Calculations on Nb on Hf's site in Hf3GeO8 in I-42m (site 4d at 0 0.5 0.25) with r2SCAN with HSE06 band edges (remark: further charges may be stable) yield an emission bandwidth at room temperature for hole capture by a center of charge 0 of 0.67 eV.
Calculations on As on Se's site in As2Se3 in P-1 (site 2i at 0.23 0.38 0.24) with r2SCAN+rVV10 with HSE06 band edges yield an emission linewidth at room temperature for electron capture by the 0 charge state of 0.27 eV.
Calculations on substitutional nitrogen on the oxygen site in Bi6HfO8(PO4)2 in C2, no. 5 (site 2b, x/a = 0, y/b = 0.76, z/c = 0.5) with r2SCAN with HSE06 band edges (remark: further charges may be stable) yield an emission linewidth at room temperature for electron capture by the 0 charge state of 0.53 eV.
With DFT-HSE06, we obtain for substitutional vanadium on the zinc site in cadmium zinc telluride Cd3ZnTe4 in P-43m, no. 215 an emission linewidth at room temperature for electron capture by the +1 charge state of 0.30 eV.
Calculations on Cr on Sr's site in Sr4Se3S in P4/mmm (site 2h at 0.5 0.5 0.25) with r2SCAN+rVV10 with HSE06 band edges yield an emission linewidth at room temperature for electron capture by the +1 charge state of 0.47 eV.
With r2SCAN with HSE06 band edges, we obtain for substitutional fluorine on the nitrogen site in sinoite (disilicon dinitride oxide) an emission linewidth at room temperature for electron capture by the +2 charge state of 0.92 eV.
With r2SCAN with HSE06 band edges, we obtain for N on Se's site in La2O2Se in P-3m1 an emission linewidth at room temperature for electron capture by the 0 charge state of 0.53 eV.
Calculations on Cl on O's site in Y3CuO6 in P-1 (site 2i at 0.15 0.29 0.39) with r2SCAN with HSE06 band edges yield an emission bandwidth at room temperature for hole capture by a center of charge 0 of 0.48 eV.